{"compound": "Sc4Ca3O9", "space_group": "No. 146", "method": "r2SCAN", "remark": "doubtful", "mh* (harmonic average over directions) [m_0]": 1.365}